DFT results

When GaAs (F-43m) is measured, the defect level above the valence band is 0.6 eV (for Ti, donor, Ti3+/Ti4+, Ga site, capacitance spectroscopy), the defect level below the conduction band is 1 eV (for Ti, donor, substitutional, DLTS and capacitance transient) and the defect level above the valence band is 1.29 eV (for Ti, acceptor (-/0), substitutional on cation site). At the DD-RSH-CAM level, Ti incorporated on the Ga sublattice (Ti_Ga) in ZB gallium monoarsenide (remark: spin-orbit coupling matters here, and is left out; less sure for a partly filled d or f shell; this method missed its lab check) shows a trap level Et − Ev (+1/0) of 0.15 eV, a trap depth Ec − Et (+1/0) of 1.42 eV, a trap level Et − Ev (0/-1) of 1.19 eV and a trap depth Ec − Et (0/-1) of 0.38 eV. At the ωB97M-V//ωB97X-D3(BJ) level, the gas-phase dissociative electron attachment e⁻ + GePhCl3 → GePhCl2⁻ + Cl (remark: not checked against measurements) shows a thermochemical reaction threshold ΔE(0 K) of 0.89 eV. At the transition-state theory on optB88-vdW//r²SCAN+rVV10 level, the reaction O-H* + MoO2Cl2 → O-MoO2Cl* + HCl at a full inhibitor layer of butylphosphonic acid (bound by BuPO3H2 + OH* → PC4H10O3* + H2O; 0.7 per nm²) on SiOCH, modeled as methylated amorphous SiO2 with 2.8 Si-CH3 and 1.4 OH per nm² (cell footprint 1.45 nm², gas pressure set to 10 Pa) (remark: not checked against measurements; an unconfirmed saddle; one patch of a glass that a learned potential made; the slab may have a lower form; with estimated vibrations) shows a log10[k(400 °C)/s⁻¹] for the adsorbed precursor state reacting of 2.1. According to ωB97M-V//ωB97X-D3(BJ), the gas-phase dissociation HfCp(NH2)3⁺ → HfCp(NH2)2⁺ + NH2 (remark: not checked against measurements) has a dissociation energy (T = 0 K) of 1.98 eV. According to DFT-LDA, the wurtzite polymorph of Al0.83Sc0.17N with 2.08 vacancies per 100 cation sites charge-balanced by 2.08 vacancies per 100 N sites (fully relaxed, single Al39Sc8N47 SQS) (remark: the same calculation in r2SCAN+rVV10 missed its lab check) has a kt² of 17.5 %. According to LAK on r²SCAN geometries, an O atom (bonded to 2 In, 1 Ga and 1 Zn; 3.46 Å from the defect) at interstitial H (charge -1; as a hydroxyl; nearest metals Zn at 2.3 Å, Ga at 2.4 Å, Ga at 2.4 Å, In at 2.8 Å and In at 2.9 Å) in amorphous indium gallium zinc oxide with an atomic ratio of In:Ga:Zn = 2:2:1 (remark: such values missed their lab check; a learned potential made the glass; it may ionize in a larger cell; metals trap two of the electrons, and in HSE06 such forms are almost never as stable as charge +1) has an electric quadrupole coupling constant C_Q of the O-17 nucleus of -2.70 MHz. According to transition-state theory on optB88-vdW//r²SCAN+rVV10, the reaction MoO2Cl2 → MoO2Cl* + Cl* at a full inhibitor layer of ethanol (bound by EtOH → C2H5O* + ½ H2; 5.9 per nm²), less one molecule per cell, on bare Mo(110) slab (cell footprint 1.54 nm², gas pressure set to 10 Pa) (remark: not checked against measurements; an unconfirmed saddle; the reference layer relaxed to a lower form; with estimated vibrations) has an Arrhenius parameter Ea for the rate constant from the adsorbed state at 400 °C of 0.07 eV, a log10[k(400 °C)/s⁻¹] for the adsorbed precursor state reacting of 12.7, a log kb (base 10, backward reaction, s⁻¹) at 400 °C of 12.4 and a log10 of the site-normalized forward reaction rate in s⁻¹ at 400 °C, treating the reaction as irreversible of 4.2. According to transition-state theory on HSE06-D3(BJ)//r²SCAN+rVV10 (no better than guessing on published processes), the initial uptake of isopropoxodimethylaluminium with no inhibitor on (100)-oriented Cu2O carrying 5.6 OH/nm² in bridge sites (simulating copper's native oxide) relative to an amorphous SiO2 substrate carrying 4.1 OH/nm² (precursor partial pressure 10 Pa) (remark: r2SCAN+rVV10 missed its lab check on sticking probabilities; first steps on ideal surfaces, not a film's selectivity; one patch of a glass that a learned potential made; the reference surface relaxed to a lower form; the slab has a lower form; this approach missed its lab check on selectivity; uptake on SiO2 may be too high) has a decimal log of the ratio of uptake rates on oxidized Cu and on SiO2 at 150 °C of 0.0, a decimal log of the ratio of uptake rates on oxidized Cu and on SiO2 at 250 °C of 0.0 and a decimal log of the ratio of uptake rates on oxidized Cu and on SiO2 at 350 °C of 0.0.